[SevenNet-l3i5 (machine-learned potential)] CuIn₃ [I4/mmm, No. 139]: enthalpy of formation = 0.18 eV atom⁻¹